substitutionally Ta-doped Σ5 (210)[001] symmetric tilt GB in fcc Cu, tantalum at an areal density of one atom per 0.14 nm² of interface, tensile loading normal to the interface at 0 K, no transverse strain allowed, 30-site bicrystal with a minimum width of 3.6 Å and interfaces 12 Å apart
functional: PBEsol
remark: not checked against measurements; too small to tell from the scatter between runs
change in the ideal tensile strength from the clean boundary's: 7.4 %